Computed values

DFT-r2SCAN run on Tl₂HgS₂ (#58) finished: calculated Eg = 1.29 eV
DD-r²SCANH with spin-orbit coupling run on GeN (Cmc21) finished: difference between the lowest direct and fundamental band gaps (E_dir − Eg) in DD-r2SCANH = 0.00 eV
DFT-r2SCAN run on CoSc₂RhTe₂ (#115) finished: mass density = 7.22 g cm⁻³, formation energy ΔEcp relative to the most competing phases = 106 meV/atom, cohesion energy = 4.77 eV per atom
full matrix elements in PBEsol, on HSE06's bands run on 3R-AgScO₂, carriers: electrons finished: full-matrix-element electron mobility = 94 cm²/(V s)
DFT-r2SCAN run on Sr₂Pb (#225) finished: E_f = -0.69 eV per atom
DFT-r2SCAN run on TaW₂ (#131) finished: E_f = 0.06 eV per atom
r²SCAN+U run on RbCrTiV₂O₈ (#8) finished: calculated minimum direct energy gap = 1.29 eV
HSE06+D3 run on BaCu₂O₄ (#69) finished: net magnetization = 0.00 μB per atom
DFT-HSE06 run on YScTe2Se2 (P21/c) finished: calculated Eg = 0.97 eV
DFT-r2SCAN run on FeNiSi₂ (#4) finished: volume per atom = 10.8 Å^3/atom
DFT-HSE06 run on CoGeTe (P21/c) finished: calculated minimum direct energy gap = 1.00 eV; vs experiment: CoGeTe (orthorhombic, Pbca): band gap 0.6 eV (approximate)
phonons at Γ and the response to a field (r²SCAN) run on BaMg₄SnBi₂ (#166), temperature: 900, bands: hse06, carriers: electrons, doping: 19 finished: static permittivity entered in the AMSET transport calculation = 18.4, effective energy of the polar optical phonons = 21 meV
r²SCAN with independent particles and HSE06's gap, at long wavelengths run on NaScTi2O6 (R-3), gap: HSE06, wavelength: 589, thickness: 500 finished: index of refraction n(λ → ∞) at the independent-particle level = 1.93, static birefringence Δn (IPA) = 0.304
DFT-r2SCAN run on AgZn3 (P63/mmc) finished: E_f = -0.03 eV per atom
DFT-r2SCAN run on YCoSn (#189) finished: E_f = -0.43 eV per atom
DFT-r2SCAN run on IrPt (#166) finished: E_f = 0.03 eV per atom
r²SCAN with the gap of HSE06, with independent particles run on lithium gallium disulfide (#33) finished: optical constant k of the film at 193 nm = 1.15, n_film(193 nm) = 2.83
r²SCAN+U run on TaVO₄ (#77) finished: elastic shear modulus = 100 GPa, Young's modulus = 260 GPa
DFT-HSE06 run on KF (P63/mmc) finished: calculated Eg = 8.02 eV; vs experiment: KF (Fm-3m): band gap 10.9 eV
AMSET without the carriers' screening of phonons (r²SCAN's bands fitted to HSE06's, with spin-orbit coupling) run on Cd₂Te₃O₈ (#1) finished: μn at 900 K from AMSET = 1 cm²/(V s), AMSET-calculated power factor (PF) at 900 K, maximised over electron concentration = 1.6 μW/(cm K²), n-type Seebeck coefficient S (10¹⁹ cm⁻³, 900 K, AMSET) = -537 μV K⁻¹, ZT at optimal n-type doping (T = 900 K, assumed κL) = 0.13, AMSET-calculated n-type mobility at 900 K along the axis with the second-highest mobility = 0.0 cm²/(V s), intrinsic electron–polar-phonon scattering rate at 900 K = 1360.2 per ps
DFT-r2SCAN run on 10H-zinc monosulfide finished: mass density = 4.13 g cm⁻³, formation energy ΔEcp relative to the most competing phases = -599 meV/atom, cohesion energy = 3.19 eV per atom; vs experiment: ZnS (phase not stated): density 4100 kg/m³ (Ag-activated scintillator), cohesive energy 3.18 eV per atom (printed per chemical bond, four bonds per atom pair)
r²SCAN+rVV10 run on Ge2Te3 (R-3) finished: E_exf per unit area = 15.9 meV/Å²
DFT-r2SCAN run on Mg₂Pt₃O₈ (#160) finished: clamped-ion permittivity ε∞ computed with the r2SCAN functional = 5.07
r²SCAN+rVV10 run on LiLa₃Y₃Al₃Se₁₄ (#1) finished: bulk modulus B = 55 GPa
r²SCAN+rVV10 run on LiIn₃GaP₃TeS (#5) finished: LTC in the direction of easiest heat flow at 300 K from the phonon Boltzmann equation at the r2SCAN level = 11.18 W/mK
DFT-HSE06 run on calcium dicarbide (#205) finished: calculated minimum direct energy gap = 4.89 eV, mass density = 2.14 g cm⁻³, formation energy ΔEcp relative to the most competing phases = 164 meV/atom; vs experiment: CaC2 (I4/mmm): density 2.22 g/cm³ (specific gravity)
DFT-r2SCAN run on Ir₄Ga₈Si (#64) finished: net magnetization = 0.00 μB per atom
DFT-PBEsol run on Mg2NiCuGeP (Pmm2), (001) surface, no spin finished: surface energy γ = 0.95 J m⁻²
r²SCAN+U run on Ni₆PtO₈ (#225), (111)-oriented surface finished: surface energy γ = 2.01 J m⁻²
G0W0 from r²SCAN, with spin-orbit coupling where it matters, at 300 K run on Na₄CdP₂ (#5), start: r²SCAN, carriers: electrons finished: m*_DOS (electrons, G0W0) = 0.15 m₀
DFT-PBEsol run on KSrIrWO6 (F-43m) finished: elastic shear modulus = 90 GPa, Young's modulus = 236 GPa
DFT-r2SCAN run on Mn4Fe3Ga2 (P-1) finished: E_f = -0.06 eV per atom